DFT results

r²SCAN run on AuSb8Sn (R-3m) finished: formation energy = 0.04 eV per atom
r2SCAN+U run on CoCuLi2O4 (Imma), treated as non-magnetic finished: D_calc = 4.96 g cm⁻³, total density of states (TDOS) at E_F = 0.394 per eV per atom
PBEsol run on lithium hexafluorogallate (Li3GaF6) (R3) finished: D_calc = 3.48 g cm⁻³
r2SCAN+rVV10 run on Cl2PSc2 (P-3m1) finished: monolayer ionization potential = 4.26 eV, vacuum level offset ΔE_vac between the two sides of an isolated layer = 0.00 eV, calculated ΔE_g (free-standing 1L − bulk) = 0.00 eV, net magnetic moment per unit area of a freestanding monolayer = 0 μB per nm², energy of exfoliation = 14.1 meV/Å²
r2SCAN+rVV10 run on Br2In2S4Zr (C2/m) finished: mean atomic volume = 25.2 A^3/atom
HSE06 run on cubic potassium tantalate finished: calculated band gap E_g = 3.60 eV [measured: band gap 3.5 eV (perovskite)]
G₀W₀@r2SCAN run on F12Hg5Sn2 (P-1), start: r²SCAN finished: lowest direct r2SCAN+G0W0 bandgap = 3.78 eV, lowest direct bandgap relative to the fundamental bandgap (one-shot GW from r2SCAN) = 0.26 eV
HSE06 run on BS2 (P21/c) finished: calculated E_g (direct) = 3.49 eV